| formula | space group | system | functional | result |
|---|---|---|---|---|
| C15H10CsNO4 | P21 | - | r2SCAN+rVV10 | electron mass (along b) 8.2 m_e; electron mass (along a) 40 m_e |
| La4Ni2Ag | Cmcm, #63 | - | r²SCAN | electrons per atom (filled shells, La 5d) 2.3; band centre from the Fermi level (filled shells, La 5d) -1.74 eV; electrons per atom (filled shells, La 4f) 0.2; band centre from the Fermi level (filled shells, La 4f) -1.66 eV; electrons per atom (filled shells, Ni 3d) 8.8; band centre from the Fermi level (filled shells, Ni 3d) -2.36 eV |
| NbCuGeSi | P4/nmm | - | r²SCAN | elastic constant (C11) 285 GPa; elastic constant (C12) 111 GPa; elastic constant (C13) 102 GPa; elastic constant (C33) 253 GPa; elastic constant (C44) 106 GPa; elastic constant (C66) 123 GPa |
| ScSeI | Pmmn, #59 | - | HSE | theoretical least direct gap 2.34 eV; theoretical band gap with spin-orbit coupling 2.06 eV; theoretical least direct gap with spin-orbit coupling 2.13 eV |
| Li3MgHg2 | P-3m1 | - | r²SCAN | plasma frequency 6.28 eV; rms Fermi velocity 9.59 ×10⁵ m/s; resistivity times mean free path 12.4 ×10⁻¹⁶ Ω m²; lowest plasma frequency 5.17 eV; highest plasma frequency 6.77 eV; resistivity times mean free path along best axis 11.0 ×10⁻¹⁶ Ω m² |
| CeZr2N4 | R-3m, #166 | - | r²SCAN | r2SCAN gap without the coupling 1.19 eV |
| YPd4Ga2Al | R-3m, #166 | - | r²SCAN | resistivity times mean free path along worst axis 17.7 ×10⁻¹⁶ Ω m² |
| Pd2CuSi4 | R-3m, #166 | - | r²SCAN | mean Bader charge (Pd) -0.77 e; mean Bader charge (Cu) -0.25 e; mean Bader charge (Si) 0.45 e |
| Cs2Rb2P2O7 | C2/m, #12 | - | HSE | theoretical band gap 6.32 eV |
| Ba2Mg12Al5 | R-3m, #166 | - | r²SCAN | formation energy -0.08 eV per atom |
| Ba5Hf4S13 | I4/mmm, #139 | - | r2SCAN+rVV10 | mean Bader basin volume (Ba) 27.4 Å³; mean Bader basin volume (Hf) 11.7 Å³; mean Bader basin volume (S) 28.9 Å³ |
| La2PtCu2 | C2/m, #12 | - | r²SCAN | resistivity times mean free path along worst axis 27.3 ×10⁻¹⁶ Ω m² |
| BaLaSn | I4/mmm, #139 | 119Sn Mössbauer spectroscopy | r²SCAN | isomer shift against CaSnO3 or SnO2 (Sn) 1.90 mm/s; quadrupole splitting (Sn) 0.39 mm/s; field gradient Vzz (Sn) -4.67 ×10²¹ V/m²; field gradient's asymmetry (Sn) 0.00 |
| TiPdAuIn | F-43m | - | r²SCAN | electrons per atom (filled shells, Ti 3d) 2.8; band centre from the Fermi level (filled shells, Ti 3d) -1.93 eV; electrons per atom (filled shells, Pd 4d) 9.3; band centre from the Fermi level (filled shells, Pd 4d) -3.30 eV; electrons per atom (filled shells, Au 5d) 9.6; band centre from the Fermi level (filled shells, Au 5d) -5.41 eV |
| Hf3Te4 | C2/m | - | r2SCAN+rVV10 | states at the Fermi level per eV per atom of its element (Hf 5d) 0.76; states at the Fermi level per eV per atom of its element (Te 5s) 0.005; states at the Fermi level per eV per atom of its element (Te 5p) 0.099 |
| C14H8O3 | P2_12_12, #18 | - | r2SCAN+SOC | valence spin splitting 0.00 meV; conduction spin splitting 0.00 meV |
| CrV2MoO6 | R3, #146 | - | r2SCAN+U | nearest neighbours (V–O) 1.97 Å; nearest neighbours (Cr–O) 1.98 Å; nearest neighbours (Mo–O) 2.09 Å |
| Ce5Mn2B6 | R-3m, #166 | - | r²SCAN | nearest neighbours (B–B) 1.78 Å; nearest neighbours (Mn–B) 2.20 Å; nearest neighbours (Ce–B) 2.76 Å; nearest neighbours (Ce–Mn) 2.91 Å |
| RuAgSb6 | C2/m | - | r2SCAN+rVV10 | formation energy -0.04 eV per atom |
| Sc2Te5O13 | P-1 | - | r2SCAN+rVV10 | formation energy -1.85 eV per atom |
| K2ZnSn2Se6 | P4/ncc, #130 | - | r2SCAN+rVV10 | electrons per atom (filled shells, K 3p) 6.0; band centre from the valence band top (filled shells, K 3p) -12.94 eV; electrons per atom (filled shells, Zn 3d) 10; band centre from the valence band top (filled shells, Zn 3d) -5.89 eV; electrons per atom (filled shells, Sn 5s) 1.3; band centre from the valence band top (filled shells, Sn 5s) -7.62 eV |
| Ba2YAg3Bi4 | P-4m2, #115 | - | r2SCAN+rVV10 | electrons per atom (filled shells, Ba 5p) 6.0; band centre from the Fermi level (filled shells, Ba 5p) -14.66 eV; electrons per atom (filled shells, Y 4d) 2.1; band centre from the Fermi level (filled shells, Y 4d) -2.58 eV; electrons per atom (filled shells, Ag 4d) 9.8; band centre from the Fermi level (filled shells, Ag 4d) -5.34 eV |
| MnGa2WO8 | Cmmm, #65 | - | r2SCAN+U | elastic constant (C44) 105 GPa; elastic constant (C55) 127 GPa; elastic constant (C66) 42.3 GPa |
| Ta5Pt3 | Cmmm | - | r²SCAN | unscreened plasma energy of free electrons 4.19 eV; least unscreened plasma energy over polarisations 3.30 eV; lowest plasmon 14.28 eV; plasmonic quality −ε1/ε2 at 633 nm 0.27; sunlight absorbed by an opaque piece 35 %; daylight through a 10 nm film 20 % |